{"formula": "Rb3Ba2US6", "sg": "C2/m", "xc": "r2SCAN+rVV10", "field gradient Vzz (Ba) [×10²¹ V/m²]": 8.28, "field gradient's asymmetry (Ba)": 0.04, "quadrupole coupling size (Ba) [MHz]": 47.3, "highest NQR line (Ba) [MHz]": 23.6}
{"formula": "Ca3Pd6PtB2", "sg": "R-3m", "xc": "r²SCAN", "field gradient Vzz (Pd) [×10²¹ V/m²]": -9.87, "field gradient's asymmetry (Pd)": 0.50, "quadrupole coupling size (Pd) [MHz]": 157, "highest NQR line (Pd) [MHz]": 45.2, "field gradient Vzz (B) [×10²¹ V/m²]": -0.51, "field gradient's asymmetry (B)": 0.00}
{"formula": "Li5Co2MnO8", "sg": "P1", "xc": "r2SCAN+U", "field gradient Vzz (Mn) [×10²¹ V/m²]": 1.75, "field gradient's asymmetry (Mn)": 0.81, "quadrupole coupling size (Mn) [MHz]": 13.9, "highest NQR line (Mn) [MHz]": 3.81}
{"formula": "Y3GeN2", "sg": "P6_3/mmc", "xc": "r²SCAN", "field gradient Vzz (Ge) [×10²¹ V/m²]": -24.4, "field gradient's asymmetry (Ge)": 0.00, "quadrupole coupling size (Ge) [MHz]": 116, "highest NQR line (Ge) [MHz]": 19.3, "field gradient Vzz (N) [×10²¹ V/m²]": 0.21, "field gradient's asymmetry (N)": 0.00}